Computed values

| Crystal | Space group | Case | Functional | Remark | Result |
|---|---|---|---|---|---|
| La3Rh2PtSn3 | P-62m | (10-10) surface, 6.5 Å film | DFT-PBEsol | - | workfunction 2.62 eV |
| MgRuO4(001) | P2_1/c, no. 14 | 7.5 Å thin film | PBEsol+DMFT | - | max. long-lived d moment (PM state) 1.228 μ_B; instantaneous d-shell moment (maximum over sites) 1.972 μ_B |
| Cd4S3Se | Cm, no. 8 | - | DFT-PBEsol | doubtful | static relative permittivity 10.1 |
| NiSnF6 | R-3 | Pt substituting for Sn, 1 in 4 | GW (G0W0 from HSE06) | - | calculated widest band gap in the vicinity of the Fermi level 6.963 eV; calculated ε(lowest unoccupied) − ε(highest occupied) 6.963 eV |
| Cu2CdSnTe4 | I-42m | Ta substituting for Cu, 1 in 8 | DFT-r2SCAN | doubtful: the k-mesh, or the interpolation on it, may be too coarse | a-axis lattice constant 6.302 Å; cell parameter along the c axis 12.58 Å |
| MgTa2N4 | Cmcm, no. 63 | O replacing N (ON) (next to 2 Mg and 2 Ta), substitution level 1/24 | DFT-HSE06 | - | calculated widest band gap in the vicinity of the Fermi level 0.929 eV; calculated ε(lowest unoccupied) − ε(highest occupied) 0.000 eV |
| Ba4Mg3Ag | P4/mmm | (110) surface, 5.9 Å film | DFT-PBEsol | - | E_surf 0.44 J/m2 |
| iron | Fm-3m, no. 225 | - | PBEsol+DMFT | doubtful: the result may owe much to the strain of another method's geometry | max. long-lived d moment (PM state) 0.595 μ_B; instantaneous d-shell moment (maximum over sites) 1.909 μ_B; quasiparticle mass renormalisation 1.869 |